We ran r2SCAN on In4Ga2As5Sb in P2 and found that its calculated gap between the highest occupied and lowest unoccupied levels is 0.059 eV. When a neutral vacancy on the Fe sublattice in Fe₂ZrO₅ in Cmcm, no. 63 (supercell of 48 atoms) is calculated with DD-RSH-CAM, the calculated gap between the highest occupied and lowest unoccupied levels is 1.774 eV, the total spin magnetic moment of the cell is 2 μB and the largest single-site spin moment (m_max) is 4.337 μB. We ran PBEsol on neutral antisite K on the Rb sublattice (next to 4 Bi, 3 Na and 4 Rb) in Rb₃KNa₂Bi₂ in P3m1, no. 156 (supercell of 32 atoms) and found that its calculated gap between the highest occupied and lowest unoccupied levels is 0.000 eV. When a neutral Pb-on-S antisite (next to 6 Pb) in PbSnS2 in R-3m (32-atom cell) is calculated with r2SCAN, the calculated gap between the highest occupied and lowest unoccupied levels is 0.000 eV. We ran DD-PBE0 on Ti substituting for Al (site 2 of 2) in GaAl6P7 in R3 (1 in 12) and found that its calculated gap between the highest occupied and lowest unoccupied levels is 1.142 eV, its total spin magnetic moment of the cell is 1 μB and its largest single-site spin moment (m_max) is 0.801 μB. We ran HSEsol on a neutral vacancy on the P sublattice (site 4 of 4) in Ga₆P₄AsSb in P3m1, no. 156 (supercell of 36 atoms) (remark: doubtful: the moment doesn't fit the electron count, so bands are partly filled on this k-mesh) and found that its calculated gap between the highest occupied and lowest unoccupied levels is 0.000 eV, its total spin magnetic moment of the cell is 1.995 μB and its largest single-site spin moment (m_max) is 0.152 μB. When neutral antisite P on the Ga sublattice (site 2 of 4) in Ga₄Al₄P₅As₃ in Pmm2, no. 25 (supercell of 32 atoms) is calculated with LDA, the calculated gap between the highest occupied and lowest unoccupied levels is 0.000 eV. We ran TPSS on a neutral Si vacancy (site 3 of 3) in SnGe8Si3 in Pm (24-atom cell) and found that its calculated gap between the highest occupied and lowest unoccupied levels is 0.000 eV. We ran HSE06 on a neutral Cu interstitial in NaAgV₂O₄F₄ in P2/c, no. 13 (supercell of 48 atoms) and found that its calculated gap between the highest occupied and lowest unoccupied levels is 0.397 eV, its total spin magnetic moment of the cell is 1 μB and its largest single-site spin moment (m_max) is 0.559 μB. We ran HSE06 on a Se-for-As substitution in Ga₄As₃Bi in P4̄3m, no. 215 (1 in every 12 substituted) and found that its calculated gap between the highest occupied and lowest unoccupied levels is 0.000 eV. We ran OFR2 on a P-for-Ge substitution (site 4 of 8) in Sn₃Ge₈Si in P3m1, no. 156 (1 in every 24 substituted) and found that its calculated gap between the highest occupied and lowest unoccupied levels is 0.000 eV. When a Cd-for-Cu substitution in MgCu₂SnSe₄ in Pmn2₁, no. 31 (1 in every 8 substituted) is calculated with HSE06, the calculated gap between the highest occupied and lowest unoccupied levels is 0.000 eV. When an As-for-Te substitution (next to 4 Ge and 2 Sn) in Sn₃Ge₃Se₄Te₂ in Cm, no. 8 (25% As-doped) is calculated with r2SCAN, the calculated gap between the highest occupied and lowest unoccupied levels is 0.000 eV. We ran HISS on Cu₂ZnGeTe₄ in I4̄, no. 82 and found that its calculated gap between the highest occupied and lowest unoccupied levels is 0.778 eV. When Ta substituting for Mo (site 2 of 2) in beta-MgMoO4 in C2/m (1 in 4) is calculated with DD-RSH-CAM, the calculated gap between the highest occupied and lowest unoccupied levels is 3.563 eV, the total spin magnetic moment of the cell is 1 μB and the largest single-site spin moment (m_max) is 0.540 μB. We ran LDA on Sn6Ge7Si3 in Pm and found that its calculated gap between the highest occupied and lowest unoccupied levels is 0.000 eV. When neutral antisite Sb on the Al sublattice (next to 1 As and 3 P) in Al₄PAsSb₂ in R3m, no. 160 (supercell of 32 atoms) is calculated with HSE06, the calculated gap between the highest occupied and lowest unoccupied levels is 0.155 eV, the total spin magnetic moment of the cell is 0.000 μB and the largest single-site spin moment (m_max) is 0.000 μB. We ran TASK on a neutral vacancy on the I sublattice in Ba₂H₃I in P3̄m1, no. 164 (supercell of 24 atoms) and found that its calculated gap between the highest occupied and lowest unoccupied levels is 1.829 eV. We ran PBEsol on a Fe-for-Ru substitution in La₅Ru₃Al₂ in I2₁3, no. 199 (1 in every 12 substituted) (remark: doubtful: the moment doesn't fit the electron count, so bands are partly filled on this k-mesh) and found that its calculated gap between the highest occupied and lowest unoccupied levels is 0.000 eV. When neutral antisite Ge on the Si sublattice (next to 2 Ge and 2 Si) in SnGeSi₄ in I4̄m2, no. 119 (supercell of 30 atoms) is calculated with PBEsol, the calculated gap between the highest occupied and lowest unoccupied levels is 0.189 eV. We ran r2SCAN on Ag₂InGaTe₄ in I4̄2m, no. 121 and found that its calculated gap between the highest occupied and lowest unoccupied levels is 0.188 eV. We ran GAM on an As-for-Sb substitution (6-fold site) in Sb₄Te₃ in R3̄m, no. 166 (1 in every 28 substituted) and found that its calculated gap between the highest occupied and lowest unoccupied levels is 0.086 eV. We ran r2SCAN on Sn substituting for Se in alpha-GeSe in Pnma (1 in 16) and found that its calculated gap between the highest occupied and lowest unoccupied levels is 0.199 eV. We ran HSE06 on a B-for-Ga substitution in InGaO₃ II (1 in every 6 substituted) and found that its calculated gap between the highest occupied and lowest unoccupied levels is 2.681 eV. When Sb substituting for Se (next to 3 Cd and 1 Mg) in MgCd6ZnSe8 in P-42m (1 in 16) is calculated with HSE06, the calculated gap between the highest occupied and lowest unoccupied levels is 0.000 eV. When a Sn-for-P substitution in InGaPSb in P3m1, no. 156 (1 in every 9 substituted) is calculated with PBEsol, the calculated gap between the highest occupied and lowest unoccupied levels is 0.000 eV. We ran PBEsol on Fe substituting for Ge in beta-Ge3N4 in P63/m (1 in 18) and found that its calculated gap between the highest occupied and lowest unoccupied levels is 0.000 eV. When Nb substituting for Sn in rock-salt SnSe in Fm-3m (12.5% Nb) is calculated with r2SCAN0 (remark: doubtful: the moment doesn't fit the electron count, so bands are partly filled on this k-mesh), the calculated gap between the highest occupied and lowest unoccupied levels is 0.000 eV, the total spin magnetic moment of the cell is 2.75 μB and the largest single-site spin moment (m_max) is 2.091 μB. We ran LDA on Pb₃SnS₄ in R3̄m, no. 166 and found that its calculated gap between the highest occupied and lowest unoccupied levels is 0.016 eV. We ran r2SCAN+D3(BJ) on a neutral Ga interstitial in In5GaP2Sb4 in Pmm2 (24-atom cell) and found that its calculated gap between the highest occupied and lowest unoccupied levels is 0.000 eV. We ran HSE06 on an Au-for-Nb substitution in lithium niobite (LiNbO₂) (1 in every 8 substituted) and found that its calculated gap between the highest occupied and lowest unoccupied levels is 0.643 eV, its total spin magnetic moment of the cell is 2 μB and its largest single-site spin moment (m_max) is 0.337 μB. When a Nb-for-In substitution (site 2 of 2) in monoclinic indium vanadate in C2/m, no. 12 (1 in every 4 substituted) is calculated with DSH, the calculated gap between the highest occupied and lowest unoccupied levels is 3.728 eV, the total spin magnetic moment of the cell is 2 μB and the largest single-site spin moment (m_max) is 0.972 μB.